## MgCl2 on BiOI
r2SCAN+rVV10 with HSE06 band edges results
electron barrier from the lower sheet into the upper: 3.00 eV

## WTeSe/molybdenum disulfide heterobilayer
r2SCAN+rVV10 with HSE06 band edges results
electron barrier from the lower sheet into the upper: 0.245 eV